Computed values

GGA-PBEsol run on orthorhombic CoCuGeSi [Pmc2_1] finished: mean density of states in a window of roughly ±0.2 eV centred on EF = 0.316 states/eV per atom
PW91 run on tetragonal Ta2NbC3(001) surface [I4/mmm], 13.4 Å thick film finished: mean density of states in a window of roughly ±0.2 eV centred on EF = 0.290 states/eV per atom